Computed values

compound; symmetry; system; functional; remark; harmonic wavenumber for a supercell of 64 lattice sites with single-k-point sampling [cm⁻¹]
cubic indium phosphide; #216; pair made of In-site Mg and In-site Si, charge 0, Cs symmetry, local vibrational mode: the 3rd highest of 12 found about its light atoms; HSE06 at r2SCAN's lattice; further local modes may be missing; 411